DFT results

Y2GaGe2 (Immm)
functional: r2SCAN meta-GGA
density: 6.06 g/cm³
energy above the convex hull of competing phases: 37 meV/atom
cohesive energy: 4.57 eV/atom
DOS at E_F: 0.44 per eV per atom

Hf2NiGa3 (Cm)
functional: r2SCAN meta-GGA
density: 10.73 g/cm³
energy above the convex hull of competing phases: 27 meV/atom
cohesive energy: 4.88 eV/atom
DOS at E_F: 0.40 per eV per atom

RhAsPo (P213)
functional: r2SCAN+rVV10
density: 10.27 g/cm³
cohesive energy: 4.18 eV/atom

SiAs4Se8 (P-4)
functional: r2SCAN+rVV10
density: 4.43 g/cm³
energy above the convex hull of competing phases: 40 meV/atom
cohesive energy: 3.16 eV/atom

Rh6TlSb4 (P-6m2)
functional: r2SCAN meta-GGA
density: 10.82 g/cm³
energy above the convex hull of competing phases: 52 meV/atom
cohesive energy: 4.44 eV/atom
DOS at E_F: 0.45 per eV per atom

Cu16Ga15OsSe24S8 (P1)
functional: r2SCAN meta-GGA
density: 5.46 g/cm³
energy above the convex hull of competing phases: 38 meV/atom
cohesive energy: 3.63 eV/atom
DOS at E_F: 0.00 per eV per atom

MoSi2-type Ti2Zn
functional: r2SCAN+rVV10
density: 5.60 g/cm³
energy above the convex hull of competing phases: -5 meV/atom
cohesive energy: 4.02 eV/atom
DOS at E_F: 0.89 per eV per atom

Sr24Hf3ReO32 (Pm-3m)
functional: HSEsol
density: 5.52 g/cm³
energy above the convex hull of competing phases: 25 meV/atom

Na2BeSiO4 (Pca21)
functional: r2SCAN meta-GGA
density: 2.93 g/cm³
energy above the convex hull of competing phases: 8 meV/atom
cohesive energy: 5.42 eV/atom

ZnBeTe2 (I-42d)
functional: r2SCAN meta-GGA
density: 5.38 g/cm³
energy above the convex hull of competing phases: 7 meV/atom
cohesive energy: 2.96 eV/atom

Ti2Ni3Ir3 (Pmmm)
functional: r2SCAN+rVV10
density: 13.72 g/cm³
energy above the convex hull of competing phases: 13 meV/atom
cohesive energy: 6.54 eV/atom
DOS at E_F: 0.53 per eV per atom

antifluorite magnesium germanide (Fm-3m)
functional: r2SCAN+rVV10
density: 3.16 g/cm³
energy above the convex hull of competing phases: -95 meV/atom
cohesive energy: 2.92 eV/atom
experimental value: density 3.09 g/cm³ (298 K)

Ca16Al24Cr3MoO64 (I-4)
functional: r2SCAN meta-GGA
density: 2.65 g/cm³
energy above the convex hull of competing phases: 25 meV/atom
cohesive energy: 6.08 eV/atom

Pb3(BO3)2 (R-3)
functional: r2SCAN+rVV10
density: 6.79 g/cm³
energy above the convex hull of competing phases: 55 meV/atom
cohesive energy: 5.43 eV/atom

rocksalt yttrium antimonide
functional: r2SCAN+rVV10
density: 5.92 g/cm³
cohesive energy: 4.97 eV/atom
DOS at E_F: 0.111 per eV per atom
experimental value: density 5.97 g/cm³ (cubic), cohesive energy 911 kJ/mol, or 4.72 eV per atom (heats of formation)

Th4Ge3N2 (C2/m)
functional: r2SCAN+rVV10
density: 9.13 g/cm³
energy above the convex hull of competing phases: 42 meV/atom
cohesive energy: 6.50 eV/atom
DOS at E_F: 0.13 per eV per atom

LiGd (P4/nmm)
functional: r2SCAN meta-GGA
density: 5.01 g/cm³
energy above the convex hull of competing phases: 65 meV/atom
cohesive energy: 2.73 eV/atom
DOS at E_F: 0.84 per eV per atom

YCuSb2 (P4/nmm)
functional: r2SCAN meta-GGA
density: 7.19 g/cm³
energy above the convex hull of competing phases: 1 meV/atom
cohesive energy: 3.97 eV/atom
DOS at E_F: 0.30 per eV per atom

Heusler Cu2MnIn
functional: r2SCAN meta-GGA
density: 8.38 g/cm³
energy above the convex hull of competing phases: 25 meV/atom
cohesive energy: 3.41 eV/atom
DOS at E_F: 0.34 per eV per atom
experimental value: density 8.24 g/cm³ (Heusler)

orthorhombic MnCoSi
functional: r2SCAN meta-GGA
density: 6.55 g/cm³
energy above the convex hull of competing phases: -11 meV/atom
cohesive energy: 4.67 eV/atom
DOS at E_F: 0.21 per eV per atom

BaCu9Ga4 (I4/mcm)
functional: r2SCAN meta-GGA
density: 7.94 g/cm³
energy above the convex hull of competing phases: -4 meV/atom
cohesive energy: 3.65 eV/atom
DOS at E_F: 0.45 per eV per atom

Sc7HfMo12O48 (P1)
functional: r2SCAN meta-GGA
density: 3.22 g/cm³
energy above the convex hull of competing phases: 18 meV/atom
cohesive energy: 6.16 eV/atom
DOS at E_F: 0.21 per eV per atom

potassium metavanadate (KVO3) (Pbcm)
functional: r2SCAN+rVV10
density: 3.02 g/cm³
energy above the convex hull of competing phases: -21 meV/atom
cohesive energy: 5.45 eV/atom
experimental value: density 2.848 g/cm³ (orthorhombic, calculated from measured cell, X-ray density)

K2MgF4 (I4/mmm)
functional: r2SCAN meta-GGA
density: 2.88 g/cm³
energy above the convex hull of competing phases: -2 meV/atom
cohesive energy: 4.39 eV/atom
experimental value: density 2.88 g/cm³ (pycnometry)